{"compound": "shorted FeCAP made of (001)-oriented Pca21 Hf0.5Zr0.5O2 and (100)-oriented, oxygen-terminated RuO2 electrodes", "system": "8 cation planes thick, ordered alloy, rutile RuO2 strained to fit the film, abrupt single-domain model, polarization counted from cubic fluorite, with 1/2 O added and 1/2 H added for each outermost cation at its top interface, polarized toward the top interface", "method": "LDA on r2SCAN+rVV10 geometries", "remark": "not checked against measurements; an energy is sensitive to spin; the reference film became distorted at an interface; includes any change in the interface's reconstruction", "energy change from the stoichiometric interface (relative to O2 and H2 at 0 K, uncorrected) [eV per OH added]": -2.76}